Simulation summary

oxygen vacancy (V_O) in amorphous InGaZnO₄ quenched at 3 K/ps, 168-atom model no. 3; DD-PBE0 (remark: a learned potential made the glass; not checked against measurements); +2/0 transition level depth below the conduction band edge, from the global-minimum site of each charge state 0.23 eV